Simulation summary

When caledonite Pb5Cu2(CO3)(SO4)3(OH)6 is calculated with r2SCAN+U+rVV10, the mean Bader effective charge QB of Pb is 1.50 e, the mean Bader effective charge QB of Cu is 1.28 e, the mean Bader effective charge QB of H is 0.62 e, the mean Bader effective charge QB of C is 2.37 e, the mean Bader effective charge QB of S is 4.05 e and the mean Bader effective charge QB of O is -1.35 e.
We ran r2SCAN on DyPN2 (Pmmn) and found that its mean Bader effective charge QB of Dy is 2.09 e, its mean Bader effective charge QB of P is 1.89 e and its mean Bader effective charge QB of N is -1.99 e.
We ran r2SCAN+U on Mn3B7O13I (F-43c) and found that its mean Bader effective charge QB of Mn is 1.53 e, its mean Bader effective charge QB of B is 2.43 e, its mean Bader effective charge QB of O is -1.61 e and its mean Bader effective charge QB of I is -0.65 e.
When Dy5Ge3C (P63/mcm) is calculated with r2SCAN, the mean Bader effective charge QB of Dy is 1.53 e, the mean Bader effective charge QB of Ge is -1.88 e and the mean Bader effective charge QB of C is -2.03 e.
We ran r2SCAN+rVV10 on barium lead tin bromide (BaPbSnBr6) (P42nm) and found that its mean Bader effective charge QB of Ba is 1.57 e, its mean Bader effective charge QB of Pb is 1.23 e, its mean Bader effective charge QB of Sn is 1.24 e and its mean Bader effective charge QB of Br is -0.67 e.
We ran r2SCAN on the Mg-Ga-Al compound Mg7Ga2Al2 (P-1) and found that its mean Bader effective charge QB of Mg is 1.39 e, its mean Bader effective charge QB of Ga is -2.48 e and its mean Bader effective charge QB of Al is -2.39 e.
When CaMg3O4 (Pmmm) is calculated with r2SCAN, the mean Bader effective charge QB of Ca is 1.49 e, the mean Bader effective charge QB of Mg is 1.74 e and the mean Bader effective charge QB of O is -1.68 e.
We ran r2SCAN on NbFeCoAl (F-43m) and found that its mean Bader effective charge QB of Nb is 0.94 e, its mean Bader effective charge QB of Fe is -1.19 e, its mean Bader effective charge QB of Co is -1.24 e and its mean Bader effective charge QB of Al is 1.49 e.
We ran r2SCAN on the Fe-Sn compound Fe2Sn (Pnma) and found that its mean Bader effective charge QB of Fe is 0.06 e and its mean Bader effective charge QB of Sn is -0.11 e.
When Sr5Ga2Bi6 (Pbam) is calculated with r2SCAN+rVV10, the mean Bader effective charge QB of Sr is 1.38 e, the mean Bader effective charge QB of Ga is 0.08 e and the mean Bader effective charge QB of Bi is -1.18 e.
When the Pd-Pt-Ga compound Pd5Pt6Ga (Immm) is calculated with r2SCAN, the mean Bader effective charge QB of Pd is 0.09 e, the mean Bader effective charge QB of Pt is -0.24 e and the mean Bader effective charge QB of Ga is 0.96 e.
When lithium lutetium bromide (Li3LuBr6) (C2) is calculated with r2SCAN+rVV10, the mean Bader effective charge QB of Li is 0.91 e, the mean Bader effective charge QB of Lu is 2.04 e and the mean Bader effective charge QB of Br is -0.80 e.
We ran r2SCAN on Mg3PdGa (Pmmn) and found that its mean Bader effective charge QB of Mg is 1.50 e, its mean Bader effective charge QB of Pd is -2.60 e and its mean Bader effective charge QB of Ga is -1.88 e.
We ran r2SCAN on the Sc-Hf-Mn compound ScHf3Mn8 (Cm) and found that its mean Bader effective charge QB of Sc is 1.46 e, its mean Bader effective charge QB of Hf is 1.12 e and its mean Bader effective charge QB of Mn is -0.60 e.
We ran r2SCAN on thallium indium rhenium oxide (TlInRe2O8) (P-3m1) and found that its mean Bader effective charge QB of Tl is 0.90 e, its mean Bader effective charge QB of In is 0.98 e, its mean Bader effective charge QB of Re is 2.90 e and its mean Bader effective charge QB of O is -0.96 e.
We ran r2SCAN+U on InAlVF6 (P312) and found that its mean Bader effective charge QB of In is 0.98 e, its mean Bader effective charge QB of Al is 2.63 e, its mean Bader effective charge QB of V is 1.62 e and its mean Bader effective charge QB of F is -0.87 e.
We ran r2SCAN+rVV10 on SbH (C2/m) and found that its mean Bader effective charge QB of Sb is 0.01 e and its mean Bader effective charge QB of H is -0.01 e.
We ran r2SCAN on barium americium tantalum oxide (Ba3AmTa2O9) (P-3m1) and found that its mean Bader effective charge QB of Ba is 1.58 e, its mean Bader effective charge QB of Am is 1.77 e, its mean Bader effective charge QB of Ta is 2.89 e and its mean Bader effective charge QB of O is -1.37 e.
When strontium bismuth vanadium oxide (SrBi6V4O20) (P-1) is calculated with r2SCAN, the mean Bader effective charge QB of Sr is 1.67 e, the mean Bader effective charge QB of Bi is 2.03 e, the mean Bader effective charge QB of V is 2.24 e and the mean Bader effective charge QB of O is -1.14 e.
When olivine-type NaErGeO4 is calculated with r2SCAN, the mean Bader effective charge QB of Na is 0.88 e, the mean Bader effective charge QB of Er is 2.25 e, the mean Bader effective charge QB of Ge is 2.41 e and the mean Bader effective charge QB of O is -1.39 e.
When Tb2Ti2O5S2 (I4/mmm) is calculated with r2SCAN, the mean Bader effective charge QB of Tb is 2.06 e, the mean Bader effective charge QB of Ti is 2.33 e, the mean Bader effective charge QB of O is -1.24 e and the mean Bader effective charge QB of S is -1.29 e.
When ScNi8 (I4/mmm) is calculated with r2SCAN, the mean Bader effective charge QB of Sc is 1.50 e and the mean Bader effective charge QB of Ni is -0.19 e.
We ran r2SCAN+U on Y3Fe4CmO12 (Pm) and found that its mean Bader effective charge QB of Y is 2.24 e, its mean Bader effective charge QB of Fe is 1.89 e, its ⟨q_Bader⟩(Cm) is 2.12 e and its mean Bader effective charge QB of O is -1.37 e.
When the Sr-Pt-Cd compound Sr2Pt2Cd (Immm) is calculated with r2SCAN, the mean Bader effective charge QB of Sr is 1.34 e, the mean Bader effective charge QB of Pt is -1.31 e and the mean Bader effective charge QB of Cd is -0.05 e.
We ran r2SCAN+U on Mg30AlVO32 (P4/mmm) and found that its mean Bader effective charge QB of Mg is 1.74 e, its mean Bader effective charge QB of Al is 2.56 e, its mean Bader effective charge QB of V is 1.43 e and its mean Bader effective charge QB of O is -1.75 e.
We ran r2SCAN on scandium aluminum oxide (Sc3AlO) (P63/mmc) and found that its mean Bader effective charge QB of Sc is 1.31 e, its mean Bader effective charge QB of Al is -2.34 e and its mean Bader effective charge QB of O is -1.51 e.
When francium potassium niobium telluride (Fr2KNbTe4) (I-42m) is calculated with r2SCAN+rVV10, the mean Bader effective charge QB of Fr is 0.77 e, the mean Bader effective charge QB of K is 0.81 e, the mean Bader effective charge QB of Nb is 1.39 e and the mean Bader effective charge QB of Te is -0.94 e.
We ran r2SCAN on BaNi2Ge (Pmmn) and found that its mean Bader effective charge QB of Ba is 1.17 e, its mean Bader effective charge QB of Ni is -0.37 e and its mean Bader effective charge QB of Ge is -0.43 e.
When V5W5Cr2 (C2/m) is calculated with r2SCAN, the mean Bader effective charge QB of V is 0.68 e, the mean Bader effective charge QB of W is -0.71 e and the mean Bader effective charge QB of Cr is 0.07 e.
When CsH (cesium hydride) (Pm-3m) is calculated with r2SCAN+rVV10, the mean Bader effective charge QB of Cs is 0.75 e and the mean Bader effective charge QB of H is -0.75 e.
When the Nb-Fe-Ir compound Nb2FeIr5 (Amm2) is calculated with r2SCAN, the mean Bader effective charge QB of Nb is 1.56 e, the mean Bader effective charge QB of Fe is 0.45 e and the mean Bader effective charge QB of Ir is -0.71 e.
When CaMg7 (P-6m2) is calculated with r2SCAN, the mean Bader effective charge QB of Ca is 1.16 e and the mean Bader effective charge QB of Mg is -0.17 e.